{"formula": "CaAu2P", "sg": "Cm, No. 8", "xc": "HISS", "minimum optical phonon frequency ω_min at the Γ point (imaginary modes negative) [cm^-1]": 53.37}
{"formula": "W3Mo3Al2", "sg": "R32, No. 155", "xc": "PET-OMAD-S (machine-learned potential)", "minimum optical phonon frequency ω_min at the Γ point (imaginary modes negative) [cm^-1]": 127.0}
{"formula": "Ta2O5", "sg": "Pmmn", "case": "+3% biaxial strain in the (001) plane", "xc": "DFT-PBEsol", "highest Gamma-point phonon wavenumber of the calculated cell [cm^-1]": 871.5, "strain energy per atom [meV per atom]": 39.79, "⟨σ∥⟩ (tension positive) [GPa]": 14.64}
{"formula": "Cu3Au-type TiIr3", "xc": "TM", "formation energy per atom [eV/atom]": -0.71}
{"formula": "Ba2Cd4P2SbAs", "sg": "I4mm, No. 107", "xc": "DFT-HSE06", "theoretical lowest direct band-gap energy E_dir [eV]": 0.895}
{"formula": "Ca2Rh3Cd", "sg": "R-3m, No. 166", "xc": "PET-OMat-S (machine-learned potential)", "mean atomic volume [Å3/atom]": 19.5}
{"formula": "W5Cu", "sg": "P4/mmm", "case": "on the lattice of Nb5Cu", "xc": "DFT-PBEsol", "density of states within about 0.2 eV of the Fermi energy [states/eV per atom]": 0.642, "ħω_p (directional average) [eV]": 3.826, "bare in-plane plasma frequency ωp,ab [eV]": 3.683, "c-axis Drude plasma frequency [eV]": 4.098, "product of resistivity and electron mean free path, averaged over directions [10⁻¹⁶ Ω m²]": 13.78, "ρλ perpendicular to the c-axis [10⁻¹⁶ Ω m²]": 15.01}
{"formula": "AgIn2PS2", "sg": "I-4m2", "xc": "DFT (LDA)", "minimum optical phonon frequency ω_min at the Γ point (imaginary modes negative) [cm^-1]": 37.96}
{"formula": "ZrVBi", "sg": "I4/mmm", "case": "on the lattice of ZrVSb", "xc": "SevenNet-l3i5 (machine-learned potential)", "minimum optical phonon frequency ω_min at the Γ point (imaginary modes negative) [cm^-1]": 81.87}
{"formula": "KLa2F7", "sg": "Cmmm, No. 65", "xc": "PET-MAD-S 1.6 (machine-learned potential)", "mean atomic volume [Å3/atom]": 20.0}
{"formula": "RbCoF6", "sg": "R-3m, No. 166", "case": "using the RbIrF6 cell parameters", "xc": "DFT-PBEsol", "minimum optical phonon frequency ω_min at the Γ point (imaginary modes negative) [cm^-1]": 14.40}
{"formula": "NaCdAs", "sg": "P-6m2, No. 187", "xc": "DFT-r2SCAN", "density of states within about 0.2 eV of the Fermi energy [states/eV per atom]": 0.068}